DFT results

| formula | symmetry | system | functional | result |
|---|---|---|---|---|
| CeZr₂N₄(001) slab | No. 62 | - | DFT-r2SCAN | E_vac − E_VBM 4.92 eV |
| LiNb6O12 | C2/c | (100) surface | RPBE | RPBE molecular adsorption energy of N₂ -1.56 eV |
| Sr₄Ce₄O₁₁(O₂) | No. 6 | - | DFT-HSE06 | computed electronic band gap 4.12 eV |
| spinel-type Li₂MoO₄ | - | - | DFT-r2SCAN | bulk elastic modulus 73 GPa |